Computed values

According to r²SCAN, Cu on the Si site in 4H-SiC in P6$_3$mc (4H polytype, hexagonal (h) Si site, charge -2, 1 unpaired electron) (remark: rough, as its electronic state depends on the k-points) has an off-center displacement of Cu of 0.02 Å.